Simulation summary

WSi₂ in Fmmm, No. 69 was studied in r2SCAN+SOC, where its calculated bandgap equals 0.00 eV. In experiments on WSi2 (hexagonal, P6222), the band gap is 0.4 eV (film, thermal gap from intrinsic region above 800 K, metastable phase, sheet resistivity vs temperature).